DFT results

The reaction Si (adatom) + Ga (top layer) → Si (top layer) + Ga (adatom) (incorporation of an adatom) on clean GaSb (110) (1.58 nm² slab cell) was studied in r2SCAN+rVV10, where its Bader charge of the Si adatom equals 0.01 e and its net Bader charge of the top-layer Si atom equals -0.03 e.
A neutral Si atom on Ga's site in clean GaP(110) (1.25 nm² cell) was studied in r2SCAN+rVV10, where its Bader charge of Si in the top atomic layer equals 1.49 e, its Bader charge of the Si atom in the second atomic layer equals 2.00 e, its Si Bader charge, third atomic layer equals 2.02 e, its atoms-in-molecules charge of Si, fourth atomic layer equals 2.04 e and its Bader charge of the Si atom in the sixth atomic layer equals 2.02 e.